crystal; symmetry; case; method; remark; formation enthalpy [eV]
Hf2Pt2InBi; I-42d; neutral Bi(Hf), pure-element reservoirs, 24-atom supercell; r²SCAN; -; 2.80
Sr2CaZn3Sn4; P-4m2; neutral V(Sr), pure-element reservoirs, 30-atom supercell; HSE; doubtful: it includes the strain energy of another functional's geometry; 3.18